PBEsol+DMFT run on TaCo2In intermetallic (Fm-3m), (110) surface plane, film 8.6 angstroms in thickness finished: largest lasting moment of a d shell in the paramagnet = 0.357 μB, largest instantaneous moment of a d shell = 1.488 μB, mass enhancement of the quasiparticles = 1.553
DFT (r2SCAN) run on CaMg5Ga2 intermetallic (Immm) (remark: doubtful: the k-mesh, or the interpolation on it, may be too coarse) finished: lattice constant a = 4.363 Å, lattice constant b = 8.223 Å, lattice constant c = 10.26 Å
DFT (r2SCAN) run on PbSi5Ge6 (P3m1) finished: lattice constant a = 3.976 Å, lattice constant c = 19.97 Å
DFT (r2SCAN) run on scandium indium gallium nitride Sc3In3Ga2N8 (Cm), neutral antisite In on the Ga sublattice (5-fold site), 48 atoms per supercell finished: mean outward shift of the defect site's first shell of neighbours = 0.113 Å, largest shift of a host atom = 0.158 Å